Q: What does HSE06 hybrid DFT give for Ga5NP4 (space group Imm2) (on the lattice of Al5NP4)?
A: The theoretical minimum direct band gap is 1.147 eV.

Q: What does HSE06 hybrid DFT give for tetragonal Hf2La2O5Se2 (space group I4/mmm, No. 139)?
A: The theoretical minimum direct band gap is 2.812 eV.

Q: What does HSE06 hybrid DFT give for rhombohedral CsSbTe2 (space group R3m, No. 160)?
A: The theoretical minimum direct band gap is 1.661 eV.

Q: What does r2SCAN meta-GGA give for orthorhombic potassium mercury indium selenide KHg2InSe4 (space group I222, No. 23)?
A: The theoretical minimum direct band gap is 1.885 eV.

Task: estimate the r2SCANh+SOC result for rhombohedral HgGeF6 (space group R-3, No. 148).
Answer: theoretical minimum direct band gap 4.368 eV

Task: estimate the r2SCANh result for tetragonal lithium yttrium selenide LiYSe2 (space group I41/amd, No. 141).
Answer: theoretical minimum direct band gap 2.553 eV

Q: What does DFT-LDA give for trigonal rubidium lithium zirconium fluoride RbLiZrF6 (space group P312, No. 149)?
A: The theoretical minimum direct band gap is 7.117 eV.

Q: What does SCAN+rVV10 give for tetragonal SiS2 (space group I-42d) (+1.12% shear strain between [110] and [001])?
A: The theoretical minimum direct band gap is 3.494 eV.

Q: What does DD-r2SCANH give for rhombohedral thallium indium chloride TlInCl3 (space group R3, No. 146) (+0.75% biaxial strain in the (0001) plane)?
A: The theoretical minimum direct band gap is 4.026 eV.

Q: What does DD-r2SCANH give for orthorhombic yttrium indium sulfide YInS3 (space group Cmc21, No. 36) (on the lattice of ScInS3)?
A: The theoretical minimum direct band gap is 3.308 eV.

Q: What does HSE06 hybrid DFT give for Ca2Ti2SnSiO10 (space group C2)?
A: The theoretical minimum direct band gap is 4.416 eV.

Task: estimate the DFT (PBEsol) result for PbMgSnTe3 (space group Imm2) (remark: doubtful: the gap is so narrow that the bands may be crossed or inverted).
Answer: theoretical minimum direct band gap 0.878 eV

Q: What does DD-RSH-CAM give for tetragonal zinc aluminum sulfide ZnAl2S4 (space group P-42m, No. 111) (on the lattice of ZnAl2Se4)?
A: The theoretical minimum direct band gap is 3.861 eV.

Task: estimate the HSE06 hybrid DFT result for orthorhombic CdMg2S2Se (space group Cmc21, No. 36).
Answer: theoretical minimum direct band gap 3.409 eV

Task: estimate the HSE06 hybrid DFT result for cubic magnesium zinc oxide Mg3ZnO4 (space group P-43m, No. 215) (at 4 GPa).
Answer: theoretical minimum direct band gap 4.483 eV

Task: estimate the HSE06 hybrid DFT result for Mg2Hg2S3Se (space group R3m) (-3% biaxial strain in the (11-20) plane).
Answer: theoretical minimum direct band gap 1.068 eV, total energy per atom referenced to zero strain 12.17 meV/atom and average in-plane stress (σxx + σyy)/2 (tensile > 0) -2.558 GPa

Q: What does SCAN+rVV10 give for tetragonal copper zinc bromide Cu2ZnBr4 (space group I-42m, No. 121)?
A: The theoretical minimum direct band gap is 1.541 eV.

Q: What does HSE06 hybrid DFT give for rhombohedral Zn4MgS4Se (space group R3m, No. 160) (+1% biaxial strain in the (0001) plane)?
A: The theoretical minimum direct band gap is 2.785 eV.

Q: What does HSE06 hybrid DFT give for monoclinic BiSO3F (space group P21/m, No. 11)?
A: The theoretical minimum direct band gap is 4.609 eV, the Hill-averaged shear modulus GH is 11.04 GPa, the Young's modulus (Voigt–Reuss–Hill average) is 30.33 GPa, the VRH Poisson's ratio is 0.374, the isotropic aggregate VP is 3.367 km s⁻¹ and the transverse acoustic velocity vT in polycrystalline form is 1.512 km s⁻¹.

Q: What does HSE06 hybrid DFT give for Sb2O5 (space group Fdd2) (-2% biaxial strain in the (001) plane)?
A: The theoretical minimum direct band gap is 3.052 eV.

Task: estimate the SOGGA11-X result for ZrTeS4 (space group P2/m).
Answer: theoretical minimum direct band gap 3.069 eV

Task: estimate the DFT-LDA result for tetragonal SnGeSi6 (space group P-42m, No. 111) (remark: doubtful: the gap is so narrow that the bands may be crossed or inverted).
Answer: theoretical minimum direct band gap 0.045 eV

Task: estimate the r2SCANh result for tetragonal indium aluminum arsenide In2Al3As5 (space group I-4m2, No. 119) (at 2 GPa).
Answer: theoretical minimum direct band gap 2.082 eV

Task: estimate the HSE06 hybrid DFT result for Hg4ZnSSe4 (space group R3m) (on the lattice of Cd4ZnSSe4).
Answer: theoretical minimum direct band gap 0.189 eV

Q: What does HSE12s give for rhombohedral GeSbTe3 (space group R-3, No. 148)?
A: The theoretical minimum direct band gap is 0.239 eV.

Task: estimate the HSE06 hybrid DFT result for tetragonal K2N3Br (space group P4/mbm, No. 127).
Answer: theoretical minimum direct band gap 4.999 eV

Task: estimate the DFT-LDA result for rhombohedral strontium calcium tin sulfide Sr3Ca3SnS8 (space group R-3m, No. 166) (-3% uniaxial strain along [11-20]).
Answer: theoretical minimum direct band gap 0.865 eV

Task: estimate the HSEsol result for trigonal magnesium mercury zinc sulfide Mg2HgZn3S6 (space group P3m1, No. 156).
Answer: theoretical minimum direct band gap 2.066 eV and directionally averaged hole effective mass (harmonic mean) 0.559 mₑ

Task: estimate the r2SCAN meta-GGA result for monoclinic RbSiH3 (space group P21/m, No. 11).
Answer: theoretical minimum direct band gap 2.590 eV

Q: What does HISS give for tetragonal copper indium gallium selenide Cu2InGaSe4 (space group I-4, No. 82)?
A: The theoretical minimum direct band gap is 1.519 eV.

Q: What does HSE12s give for tetragonal ZnMgGe2As4 (space group I-4, No. 82) (on the lattice of MgZnSi2As4)?
A: The theoretical minimum direct band gap is 1.472 eV.

Q: What does DFT (PBEsol) give for Al6N5As (space group P31m)?
A: The theoretical minimum direct band gap is 2.768 eV.